Computed values

reaction Rh(acac)(cod)* + O* → Rh(cod)* + CH3C(O)2CHC(CH3)O* on Rh(111) precovered with 5.1 O per nm², 1.57 nm² cell, acac: acetylacetonate, cod: 1,5-cyclooctadiene | harmonic transition-state theory on RPBE//rev-vdW-DF2 (remark: the barrier may be far too high, as the path may not begin at the reactant's lowest pose; the barrier may be too low, as DFT didn't follow the whole path; DFT didn't follow the whole path; may be too fast, as any rise to the separated fragments isn't counted) | log10 of the forward rate constant in s⁻¹ (200 °C, per site at unit coverages): -2.2 | log10 of the forward rate constant in s⁻¹ (300 °C, per site at unit coverages): 0.4 | log10 of the forward rate constant in s⁻¹ (400 °C, per site at unit coverages): 2.3